Computed values

compound, symmetry, case, method, volume per atom [Å³ per atom]
orthorhombic ordered Ni5Sn0.5Si0.5Se2, #65, -2.4% [001] uniaxial strain, r²SCAN+rVV10, 14.5
trigonal As2In3Sb, #164, -, r2SCAN, 24.7
RuRh, P-3m1, -, MACE-MPA-0 (machine-learned potential), 14.0
trigonal Cs2I6NaV, #164, -, r2SCAN, 43.2